Simulation summary

* monoclinic (P21/c) ZrO2 with Ca on 3.12% of the cation sites and compensating vacancies on 1.56% of the O sites, clamped to the polar phase's (111) plane at +3% biaxial strain, in its own lowest orientation, one quasi-random Zr31CaO63 cell: DFT-PBEsol (remark: not checked against measurements) shortest cell edge in the pseudocubic setting 4.993 Å, pseudocubic lattice parameter b_pc, with a_pc ≤ b_pc ≤ c_pc 5.159 Å, longest pseudocubic lattice parameter 5.360 Å